Computed values

| formula | space group | system | method | remark | result |
|---|---|---|---|---|---|
| Sr<sub>3</sub>CaSe<sub>4</sub> | #221 | - | r2SCAN | - | atomic volume 29.9 Å^3/atom |
| Ru3PtAl4 | Pmmm | - | SevenNet-0 (machine-learned potential) | without LO-TO splitting | highest optical phonon frequency at Γ 314 cm-1 |
| Mg6CdAl | P4/mmm | - | r2SCAN | - | D<sub>calc</sub> 2.821 g cm⁻³; average nearest-neighbor distance 3.070 angstrom; lattice constant a 4.364 angstrom; c-axis lattice parameter 8.817 angstrom; ⟨d<sub>NN</sub>⟩ (Cd site, 12-fold coordination) 3.121 angstrom |
| HfSn2SiO8 | Pmmn | - | HSE06 | - | D<sub>calc</sub> 7.218 g cm⁻³; average nearest-neighbor distance 1.901 angstrom; lattice constant a 6.531 angstrom; lattice parameter b 6.555 angstrom; c-axis lattice parameter 6.147 angstrom |
| MnIrCoSn | F-43m | - | r2SCAN | - | net magnetic moment μ 1.27 Bohr magnetons per atom |
| Li2BaSiO4 | I-42m | -1% biaxial strain in the (100) plane | r²SCAN+rVV10 | - | calculated bandgap energy 5.37 eV |
| LiNbRuGe | #216 | - | LDA | - | elastic constant C<sub>44</sub> 122.7 GPa; ν<sub>H</sub> 0.305; polycrystalline P-wave velocity 6.062 km s⁻¹; polycrystalline transverse sound velocity 3.211 km s⁻¹; Debye temperature Θ<sub>D</sub> from the average sound velocity 448.4 K |
| C<sub>8</sub>O<sub>4</sub>S<sub>2</sub> | #29 | - | LDA | - | m<sub>e</sub>* 3.82 m_0 |
| CrPt<sub>7</sub> | #225 | - | LAK | - | electronic density of states near the Fermi level (within about 0.2 eV) 1.721 states/eV per atom; maximum spin magnetic moment on a single atom 0.336 Bohr magnetons |
| ScNiBi2 | P4/nmm | at 2 GPa | vdW-DF-cx | - | electronic density of states near the Fermi level (within about 0.2 eV) 0.628 states/eV per atom |
| Ti3Cu4 | I4/mmm | - | PBEsol+DMFT | - | long-time d-shell moment in the paramagnet (maximum over sites) 0.385 Bohr magnetons; largest instantaneous d-shell magnetic moment 1.700 Bohr magnetons; quasiparticle mass enhancement 1/Z 1.330 |
| V6CrRu | Cmmm | at 5 GPa | HSE06 | - | electronic density of states near the Fermi level (within about 0.2 eV) 0.662 states/eV per atom |